First-principles data

1. cubic aluminum monophosphide, vacant P lattice site, charge +1, no free-carrier scattering, 1e20 defects/cm³: PBEsol (partly with r²SCAN force constants) + T-matrix and Boltzmann transport (remark: the same calculation in r2SCAN missed its lab check on dopants that give free carriers; the defect's scattering is probably a little low; a lower structure may have been missed; this charge state may not be the stable one; rough, as an atom is too loosely held to be harmonic) reduction of the lattice thermal conductivity at 300 K 65 %, added thermal resistivity at 300 K 23 m K/kW
2. rutile GeO2 [P42/mnm], C on O's site, neutral, 1e20 defects/cm³, averaged over directions: PBEsol (partly with r²SCAN force constants) + T-matrix and Boltzmann transport (remark: the same calculation in r2SCAN missed its lab check; the change in the bonds probably reaches beyond the atoms calculated) reduction of the lattice thermal conductivity at 300 K 15 %, added thermal resistivity at 300 K 3.9 m K/kW
3. boron nitride [F4̄3m, No. 216], Co substitutional on B (Co_B), charge -1, 3 unpaired electrons, no free-carrier scattering, 1e20 defects/cm³: HSE06 (partly with r²SCAN force constants) + T-matrix and Boltzmann transport (remark: the same calculation in r2SCAN missed its lab check on dopants that give free carriers; the defect's scattering is probably a little low; leaves out scattering by the defect's spin or reorientation) reduction of the lattice thermal conductivity at 300 K 59 %, added thermal resistivity at 300 K 1.6 m K/kW
4. zinc blende indium monophosphide [F4̄3m, No. 216], Ge substitutional on P (Ge_P), charge -1, no free-carrier scattering, 1e20 defects/cm³: r²SCAN + T-matrix and Boltzmann transport (remark: this method missed its lab check on dopants that give free carriers; the defect's scattering is probably a little low) reduction of the lattice thermal conductivity at 300 K 44 %, added thermal resistivity at 300 K 12 m K/kW
5. zinc blende boron monophosphide [F4̄3m, No. 216], Sn substitutional on P (Sn_P), charge -1, no free-carrier scattering, 1e20 defects/cm³: r²SCAN + T-matrix and Boltzmann transport (remark: this method missed its lab check on dopants that give free carriers) reduction of the lattice thermal conductivity at 300 K 69 %, added thermal resistivity at 300 K 4.6 m K/kW
6. diamond cubic Si [Fd-3m], Sc on Si's site, charge +1, Sc relaxed off the site, no free-carrier scattering, 1e20 defects/cm³: HSE06 (partly with r²SCAN force constants) + T-matrix and Boltzmann transport (remark: the same calculation in r2SCAN missed its lab check on dopants that give free carriers; rough, as its electronic state depends on the k-points; rough, as it relaxed to another structure than r2SCAN's; that move may be an artifact of one k-point; rough, as its distortion may be an artifact of one k-point) reduction of the lattice thermal conductivity at 300 K 70 %, added thermal resistivity at 300 K 13 m K/kW
7. alpha-gallium mononitride, Sb substitutional on Ga (Sb_Ga), neutral, 1e20 defects/cm³, averaged over directions: HSE06 (partly with r²SCAN force constants) + T-matrix and Boltzmann transport (remark: the same calculation in r2SCAN missed its lab check) reduction of the lattice thermal conductivity at 300 K 62 %, added thermal resistivity at 300 K 6.7 m K/kW
8. monoclinic hafnium(IV) oxide [P2₁/c, No. 14], Y substitutional on Hf (Y_Hf), charge -1, no free-carrier scattering, 1e20 defects/cm³, averaged over directions: PBEsol (partly with r²SCAN force constants) + T-matrix and Boltzmann transport (remark: the same calculation in r2SCAN missed its lab check on dopants that give free carriers; the defect's scattering is probably a little low; the host's anharmonic force constants fit less well than usual) reduction of the lattice thermal conductivity at 300 K 6.2 %, added thermal resistivity at 300 K 5.0 m K/kW
9. monoclinic zirconium(IV) oxide, As substitutional on Zr (As_Zr), charge -1, no free-carrier scattering, 1e20 defects/cm³, averaged over directions: r²SCAN + T-matrix and Boltzmann transport (remark: this method missed its lab check on dopants that give free carriers; the defect's scattering is probably a little low; the host's anharmonic force constants fit less well than usual) reduction of the lattice thermal conductivity at 300 K 9.6 %, added thermal resistivity at 300 K 9.8 m K/kW
10. β-gallium sesquioxide, H substitutional on O (H_O), threefold (two tetrahedral Ga neighbors) O site, charge +1, no free-carrier scattering, 1e20 defects/cm³, averaged over directions: PBEsol (partly with r²SCAN force constants) + T-matrix and Boltzmann transport (remark: the same calculation in r2SCAN missed its lab check on dopants that give free carriers; the defect's scattering is probably a little low; probably a little high, from the phonon mesh) reduction of the lattice thermal conductivity at 300 K 9.4 %, added thermal resistivity at 300 K 6.1 m K/kW
11. zinc-blende InAs [F-43m], Sb on In's site, charge +2, no free-carrier scattering, 1e20 defects/cm³: r²SCAN + T-matrix and Boltzmann transport (remark: this method missed its lab check on dopants that give free carriers; the defect's scattering is probably a little low; the host's gap nearly or wholly closes in this functional) reduction of the lattice thermal conductivity at 300 K 20 %, added thermal resistivity at 300 K 10 m K/kW
12. zinc blende aluminium arsenide [F4̄3m, No. 216], Fe substitutional on Al (Fe_Al), neutral, 5 unpaired electrons, 1e20 defects/cm³: HSE06 (partly with r²SCAN force constants) + T-matrix and Boltzmann transport (remark: the same calculation in r2SCAN missed its lab check; leaves out scattering by the defect's spin or reorientation) reduction of the lattice thermal conductivity at 300 K 48 %, added thermal resistivity at 300 K 9.3 m K/kW
13. zinc blende carborundum, Cu substitutional on C (Cu_C), charge +3, Cu relaxed off the site, like an interstitial beside a vacancy, no free-carrier scattering, 1e20 defects/cm³: r²SCAN + T-matrix and Boltzmann transport (remark: this method missed its lab check on dopants that give free carriers; the defect's scattering is probably a little low; may not be converged in the phonon mesh) reduction of the lattice thermal conductivity at 300 K 65 %, added thermal resistivity at 300 K 3.6 m K/kW
14. zinc blende Ge₀.₅Si₀.₅, Ca substitutional on Ge (Ca_Ge), ordered model, charge -2, Ca relaxed off the site, no free-carrier scattering, 1e20 defects/cm³: r²SCAN + T-matrix and Boltzmann transport (remark: this method missed its lab check on dopants that give free carriers; the real, disordered material conducts heat much less well; rough, as an atom is too loosely held to be harmonic) reduction of the lattice thermal conductivity at 300 K 78 %, added thermal resistivity at 300 K 27 m K/kW
15. cubic boron monoarsenide [F4̄3m, No. 216], Cr substitutional on B (Cr_B), charge +1, 2 unpaired electrons, no free-carrier scattering, 1e20 defects/cm³: PBEsol (partly with r²SCAN force constants) + T-matrix and Boltzmann transport (remark: the same calculation in r2SCAN missed its lab check on dopants that give free carriers; leaves out scattering by the defect's spin or reorientation; from a small supercell, whose images affect the defect strongly) reduction of the lattice thermal conductivity at 300 K 90 %, added thermal resistivity at 300 K 7.3 m K/kW
16. wurtzite AlN [P63mc], Ge on Al's site, charge -1, no free-carrier scattering, 1e20 defects/cm³, averaged over directions: PBEsol (partly with r²SCAN force constants) + T-matrix and Boltzmann transport (remark: the same calculation in r2SCAN missed its lab check on dopants that give free carriers; the defect's scattering is probably a little low) reduction of the lattice thermal conductivity at 300 K 70 %, added thermal resistivity at 300 K 7.3 m K/kW
17. bixbyite diindium trioxide [Ia3̄, No. 206], vacant In lattice site, C2-symmetric In site, charge -3, no free-carrier scattering, 1e20 defects/cm³: HSE06 (partly with r²SCAN force constants) + T-matrix and Boltzmann transport (remark: the same calculation in r2SCAN missed its lab check on dopants that give free carriers; the defect's scattering is probably a little low; the change in the bonds probably reaches beyond the atoms calculated; a lower structure may have been missed; this charge state may not be the stable one) reduction of the lattice thermal conductivity at 300 K 22 %, added thermal resistivity at 300 K 23 m K/kW
18. IGZO [R3m, No. 160], vanadium substitutional on Ga, ordered model, charge +2, no free-carrier scattering, 1e20 defects/cm³, averaged over directions: r²SCAN + T-matrix and Boltzmann transport (remark: this method missed its lab check on dopants that give free carriers; the defect's scattering is probably a little low; the real, disordered material conducts heat much less well; probably a little high, from the phonon mesh) reduction of the lattice thermal conductivity at 300 K 8.6 %, added thermal resistivity at 300 K 3.8 m K/kW
19. rutile tin(IV) oxide, Ta substitutional on Sn (Ta_Sn), charge +1, no free-carrier scattering, 1e20 defects/cm³, averaged over directions: HSE06 (partly with r²SCAN force constants) + T-matrix and Boltzmann transport (remark: the same calculation in r2SCAN missed its lab check on dopants that give free carriers; the defect's scattering is probably a little low) reduction of the lattice thermal conductivity at 300 K 21 %, added thermal resistivity at 300 K 5.5 m K/kW
20. diamond (carbon), Cr interstitial (Crᵢ), neutral, 1e20 defects/cm³: PBEsol (partly with r²SCAN force constants) + T-matrix and Boltzmann transport (remark: the same calculation in r2SCAN missed its lab check; from a small supercell, whose images affect the defect strongly; rough, as a distortion around the defect is nearly unstable) reduction of the lattice thermal conductivity at 300 K 89 %, added thermal resistivity at 300 K 3.5 m K/kW
21. cubic gallium(III) antimonide, Ge substitutional on Ga (Ge_Ga), charge +1, no free-carrier scattering, 1e20 defects/cm³: HSE06 (partly with r²SCAN force constants) + T-matrix and Boltzmann transport (remark: the same calculation in r2SCAN missed its lab check on dopants that give free carriers; the defect's scattering is probably a little low; the change in the bonds probably reaches beyond the atoms calculated) reduction of the lattice thermal conductivity at 300 K 5.4 %, added thermal resistivity at 300 K 1.4 m K/kW
22. α-aluminum(III) oxide [R3̄c, No. 167], Ga substitutional on Al (Ga_Al), charge -2, Ga relaxed off the site, no free-carrier scattering, 1e20 defects/cm³, averaged over directions: r²SCAN + T-matrix and Boltzmann transport (remark: this method missed its lab check on dopants that give free carriers; the defect's scattering is probably a little low; may not be converged in the phonon mesh) reduction of the lattice thermal conductivity at 300 K 32 %, added thermal resistivity at 300 K 12 m K/kW
23. MgO [Fm-3m], Cu on Mg's site, charge -1, no free-carrier scattering, 1e20 defects/cm³: PBEsol (partly with r²SCAN force constants) + T-matrix and Boltzmann transport (remark: the same calculation in r2SCAN missed its lab check on dopants that give free carriers; the defect's scattering is probably a little low) reduction of the lattice thermal conductivity at 300 K 20 %, added thermal resistivity at 300 K 4.6 m K/kW
24. wurtzite zinc monoxide [P6₃mc, No. 186], Al substitutional on Zn (Al_Zn), charge +1, no free-carrier scattering, 1e20 defects/cm³, averaged over directions: PBEsol (partly with r²SCAN force constants) + T-matrix and Boltzmann transport (remark: the same calculation in r2SCAN missed its lab check on dopants that give free carriers; the defect's scattering is probably a little low) reduction of the lattice thermal conductivity at 300 K 16 %, added thermal resistivity at 300 K 4.2 m K/kW